We ran DFT-r2SCAN on an O atom (bonded to 4 In; 3.85 Å from the defect) at interstitial H (charge +1; as a hydroxyl; nearest metals Ga at 2.4 Å, In at 2.6 Å, Ga at 2.7 Å, Ga at 3.1 Å and Ga at 3.2 Å) in amorphous multicomponent oxide with In, Ga and Zn cations in a mole ratio of 3:2:1 (remark: such values missed their lab check; a learned potential made the glass; includes a lasting rearrangement of the glass) and found that its electric quadrupole coupling constant C_Q of the O-17 nucleus is 2.03 MHz and its EFG asymmetry parameter η is 0.66.
When a Rh_{Ga} center in beta-gallia (C2/m, no. 12) (octahedral Ga site, neutral charge state, defect concentration 1 × 10²⁰ cm⁻³, directionally averaged) is calculated with HSE06 (partly with r²SCAN force constants) + T-matrix and Boltzmann transport (remark: the same calculation in r2SCAN missed its lab check), the lattice thermal conductivity at 300 K with defect scattering from the mass difference only is 15.9 W/m·K and the phonon thermal conductivity at 300 K with defect-induced force-constant changes but no mass difference is 15.7 W/m·K.